Simulation summary

Crystal	Space group	Case	Method	Remark	Result
ZrO$_2$ + 6.25 at.% Ga (cation basis), orthorhombic Pbca, antipolar, with 1.56% of O sites empty to balance the dopant charge	-	in-plane cell vectors of the polar phase's (001) plane scaled by +1% biaxial strain, own orientation of lowest energy, one special quasi-random Zr$_{30}$Ga$_2$O$_{63}$ cell	HSE06 on r2SCAN+rVV10 geometries	not checked against measurements	calculated band gap (counting any defect levels) 5.19 eV
zinc-blende ZnSe	F$\bar{4}$3m, No. 216	aluminum–hydrogen complex (Al$_\text{Zn}$–H$_\text{i}$), charge 0, C3v symmetry, local vibrational mode: the 3rd highest of 3, 2-fold degenerate	HSE06 at r2SCAN's lattice	-	harmonic wavenumber (64-site cell, one k-point) 351 cm-1
WF$_6$ adsorbed at the bare (001) face of monoclinic ZrO$_2$	-	molecularly adsorbed at 0.93 per nm²	r2SCAN+rVV10	not checked against measurements; the surface is metastable, as it has a lower form; at best metastable, as a reacted form is lower in r2SCAN+rVV10; a bond of the surface opens	adsorption energy (negative if bound) -3.56 eV
alpha-GaN	-	beryllium–magnesium complex (Be$_\text{Ga}$–Mg$_\text{Ga}$), charge -1, spin 1/2, about C1 symmetry, nucleus: N with 1 Be at 1.83 Å and 3 Ga at 1.94 to 1.96 Å, 2.79 Å from the atom with the most spin	HSE06	-	principal ¹⁴N hyperfine value (smallest in size) 8.04 MHz; principal ¹⁴N hyperfine value (middle in size) 8.11 MHz; principal ¹⁴N hyperfine value (largest in size) 24.6 MHz; core-polarization part of the isotropic ¹⁴N hyperfine coupling -5.43 MHz
cubic C	Fd$\bar{3}$m, No. 227	sulfur–sulfur complex (S$_\text{C}$–S$_\text{C}$), charge state +1, total spin 1/2, point group close to C2h	PBEsol on HSE06 geometries	-	net spin on all the C atoms 0.60 electrons; net spin on all the S atoms 0.40 electrons
all-amorphous Al$_2$O$_3$-on-InGaZnO$_4$ stack	-	In atom (bonded to 5 O at 2.11 to 2.41 Å and 1 Cl at 2.58 Å; bonded to the added Cl; 0.4 Å into the amorphous Al2O3 from the interface) at an O vacancy with added Cl (charge +1; 2.1 Å into the amorphous Al2O3 from the interface) in a stack	r2SCAN ΔSCF on HSE06 geometries	atoms' shifts narrowly missed their lab check; one small model of the interface; includes a wider rearrangement of the stack; the band offset between the layers probably has the wrong sign	core-level In 3d binding-energy shift (relative to the mean line inside the amorphous InGaZnO4 without the defect) 0.88 eV
one Ca atom on suspended graphene with a V2 defect whose 4 dangling-bond atoms are exchanged alternately for N and O	-	at its final position after adsorption	r2SCAN+rVV10	-	Bader charge of Ca 1.58 e; Hirshfeld moment of Ca 0.00 μB; net spin moment 0.0 μB; shortest Ca-N distance 2.22 Å; shortest Ca-O distance 2.25 Å
otherwise H-covered 4H-SiC(0001)	-	reaction H(g) + SiH2Cl* → SiH2* + HCl(g) (abstraction by a radical) at a surface Si atom, a neighbouring Si bears H, 0.98 nm² cell	r2SCAN+rVV10	this method missed its lab check on barriers	activation barrier (from the adsorbed state) 0.31 eV; transition-state energy (relative to the separated reactants) 0.29 eV; reverse barrier (from the adsorbed products) 0.61 eV; overall barrier (largest rise from any state to a later one, desorption included) 0.31 eV
α-cristobalite SiO2(101) with 4.9 single silanols per nm²	-	band of the antisymmetric C-H stretch of CH3 bonded to Al (4 modes per cell) at the reacting site after the step Hf-O-H* + AlMe3 → Hf-O-AlMe2* + CH4 (earlier: HfCl4 binds at O-H and loses Cl as HCl, then H2O replaces the grafted group's Cl with OH, releasing HCl (three times)), 1.6 nm² cell	r2SCAN+rVV10	the product may have lower forms	mean length of the stretching bonds 1.096 Å; Cartesian force constant between the bond's two atoms (along the bond) 29.5 eV/Å²
(100) surface of HfF$_4$	-	reaction Hf(dmae)* + 3 F* → Hf vacancy + HfF3(dmae)(g) (dmae = 2-dimethylaminoethoxide) at a top Hf atom (originally bonded to 6 F), in-plane supercell area: 1.52 nm2	r2SCAN+rVV10	not checked against measurements	desorption energy of the etch product 4.49 eV
reaction SiN(CH3)2* + H* → HN(CH3)2* + Si* on Si/Ti-terminated Ti5Si3(0001)	-	-	rev-vdW-DF2	the program warned about an electronic state; the saddle is only one stage's, and another may be higher; a much lower path may exist; DFT didn't follow the whole path	N-Si distance in the transition state (breaking bond) 1.94 Å; N-H distance in the transition state (forming bond) 1.37 Å; magnitude of the transition state's imaginary frequency (rigid slab) 1105 cm-1; net Bader charge on the adsorbate in the transition state -0.66 e; zero-point correction to the forward barrier -0.05 eV
β-Si$_3$N$_4$	P6$_3$/m, No. 176	carbon–germanium complex (C$_\text{Si}$–Ge$_\text{Si}$), spin-polarized, total moment 0 μB at charge state -2 and 1 μB at charge state -3, not the lowest-energy structure but a metastable one at charge state -2	HSE06	one charge is never the lowest (negative U); other motions may carry the capture; one vibration describes it poorly; from an extrapolated curve; such barriers missed their lab check, and real ones can be far lower	Marcus capture barrier (hole capture at charge -3) 0.97 eV
(1,5-cyclooctadiene)(ethylcyclopentadienyl)iridium adsorbed on bare Ir(111)	-	molecularly adsorbed at 0.63 per nm²	rev-vdW-DF2	partly dissociated, with a bond stretched by over 18%	shortest bond from adsorbate Ir to surface Ir 2.64 Å
Si-I	-	platinum–fluorine complex (Pt$_\text{Si}$–F$_\text{i}$), spin-polarized, total moment 0 μB at charge state +1 and 1 μB at charge state 0, not the lowest-energy structure but a metastable one at charge state 0	DD-r2SCAN	it has rearranged away from the named sites; such values missed their lab check	emission width at 0 K (electron capture at charge +1) 0.08 eV; emission width at 0 K (hole capture at charge 0) 0.08 eV
clean Co(0001) surface	-	surface Co atom (bonded to 9 Co, and to 2 C and Co of the adsorbate; 0.2 Å above the adsorbate-free surface's top heavy atom; one of 2 alike) beside intact adsorbed CoCp2, adsorption density 1.19 nm⁻²	r2SCAN+rVV10	partly dissociated, with a bond stretched by over 18%; at best metastable, as a reacted form is lower	shortest bond length Co-Co 2.42 Å; longest bond length Co-Co 2.56 Å; shortest bond length Co-C (to the adsorbate) 2.26 Å; longest bond length Co-C (to the adsorbate) 2.29 Å; bond length Co-Co (to the adsorbate) 2.66 Å
corundum (Al$_2$O$_3$)	-	gallium–hydrogen complex (Ga$_\text{Al}$–H$_\text{i}$), spin-polarized, total moment 0 μB at charge state +1 and 1 μB at charge state 0, not the lowest-energy structure but a metastable one at charge state +1	DD-r2SCAN	one charge is never the lowest (negative U); from an extrapolated curve; such values missed their lab check	relaxation energy (charge 0, from the geometry of charge +1) 4.30 eV
H transfer from adsorbed SiHBr$_2$ to the Mo/Si-terminated tetragonal MoSi$_2$(110) surface to give SiBr$_2$* and H*	-	-	harmonic transition-state theory on rev-vdW-DF2	this method missed its lab check on barriers	log10 of the forward rate constant in s⁻¹ (200 °C) 6.7; log10 of the forward rate constant in s⁻¹ (300 °C) 7.8; log10 of the forward rate constant in s⁻¹ (400 °C) 8.7; log10 of the backward rate constant in s⁻¹ (300 °C, per site at unit coverages) 6.7
amorphous 1:2:1 indium-gallium-zinc oxide	-	O atom (bonded to 1 In and 2 Ga; 3.23 Å from the defect) at an O vacancy holding one H (charge +1; as H on metal; the missing O was bonded to 1 In, 1 Ga and 1 Zn; nearest metals Ga at 1.8 Å, Zn at 2.3 Å, In at 2.6 Å, Ga at 3.2 Å and Zn at 3.3 Å)	HSE06 on r2SCAN geometries	such values missed their lab check; a learned potential made the glass	quadrupole coupling C_Q of ¹⁷O 6.46 MHz
V-substituted 4H-SiC (P63mc, 2.78% of Si atoms replaced, dopant density 1.3×10²¹ cm⁻³)	-	neutral impurity under periodic boundary conditions, cubic-like (k) site surrounded by 4 C, site-symmetry group m (C$_s$), cell held at the undoped r2SCAN lattice, without spin-orbit coupling	LAK on r2SCAN geometries	not checked against measurements; another form is close in energy, and other methods may prefer it	calculated mean energy of the lowest majority-spin V d level in the gap (above the valence band edge) 1.15 eV; calculated bottom of the lowest majority-spin V d level in the gap (above the valence band edge) 1.07 eV; calculated top of the lowest majority-spin V d level in the gap (above the valence band edge) 1.22 eV; filling of the lowest majority-spin V d level in the gap 100 %; share on V of the lowest majority-spin V d level in the gap 82 %
gaseous In(NMe2)2	-	name: bis(dimethylamido)indium	binary-encounter-Bethe (BEB) theory on G0W0 levels//ωB97X-D3(BJ)	this method missed its lab check	peak total electron-impact ionization cross section 22.8 Å²
Si-N bond breaking by 2 HF (aqueous, Si3N4 cluster model Si(OH)F$_2$-NHSiH$_3$)	-	explicit solvation by 3 extra waters, 1 molar etchant in preassociated form, associative channel	DLPNO-CCSD(T)/CBS//B3LYP-D4 plus ωB97M-V/SMD solvation	this method missed its lab check; the change with temperature is unreliable; ωB97M-V's Si-N barriers are far below those from measured etch rates	log10 of the Eyring rate per bond in s⁻¹ (80 °C, 1 mol/L of preassociated etchant) 3.9
the reaction CH3CH2OH* → CH2CH2OH* + H* on Mo(110) precovered with 1.1 PhMe per nm²	-	1.75 nm² cell	harmonic transition-state theory on optB88-vdW//rev-vdW-DF2	the same calculation in rev-vdW-DF2 missed its lab check on clean surfaces' barriers; any barrier to entering the layer is left out	log10 of the reaction probability per collision from the gas (300 °C, if the layer doesn't block it) -2.8
bare Cu(110) surface	-	ordered monolayer of the carboxylic acid C5H10O2 (R-COOH → RCOO* + ½ H2, R = butyl)	rev-vdW-DF2	not checked against measurements; a thicker slab binds a little more weakly; a small difference, which magnifies errors	reaction energy per added molecule (on going from 3.72 to 4.46 per nm², negative if favourable) -1.6 eV; reaction energy per added molecule (on going from 4.46 to 5.58 per nm², negative if favourable) -1.1 eV
(Sc, V)-codoped t-HfO$_2$ (P42/nmc) with dopants on 9.38% and 9.38% of cation sites, respectively	-	cell and ions relaxed to zero stress, single Hf$_{26}$Sc$_3$V$_3$O$_{64}$ SQS cell	r²SCAN	not checked against measurements; the tetragonal cell is distorted, and is tetragonal only on average; the cell is held, and may deform if free	mean optical permittivity 4.92